Formula & Space group & Case & Theory & Remark & Result \\
\hline
Sr2CN2F2 & P-3m1 & (11-20) surface, 10.0 Å film & HSE06 & - & calculated band gap 3.72 eV \\
orthorhombic Cu21 Ge1 Si2 & Immm, orthorhombic & - & PET-MAD-S 1.6 (machine-learned potential) & - & bulk modulus 136 GPa \\
(11$\bar{2}$0) trigonal Ag2 Ca1 S2 surface & P$\bar{3}$m1, trigonal & film thickness 10.3 Å & LDA & - & ionization energy 4.91 eV \\
orthorhombic Ba4 Ga1 O1 & Pmn2$_1$, orthorhombic & - & r2SCAN & - & formation energy -1.04 eV/atom \\
monoclinic As3 B8 P5 & Cm, monoclinic & - & PBEsol+D3 & doubtful: it includes the strain energy of another functional's geometry & energy of mixing from BP and BAs in the P63mc structure 8.525 meV/atom \\
Ta3W2Mo & Pm & neutral W vacancy (8-fold site), 36-atom cell, from the pure elements & r2SCAN+D3(BJ) & - & formation energy 4.49 eV \\
rhombohedral Cl8 Mn3 Na2 & R$\bar{3}$m, rhombohedral & Br dopant on a Cl site (BrCl) (3-fold site), 1-in-16 replacement & r2SCAN & - & net spin moment of the cell 30 μB; largest spin moment on one atom 4.540 μB \\
tetragonal Ag2 Ba3 Mg1 & P4/mmm, tetragonal & neutral Ag on the Mg site (AgMg), 24-atom supercell, referenced to the pure elements & HSE06 & doubtful: it includes the strain energy of another functional's geometry & formation energy -0.20 eV \\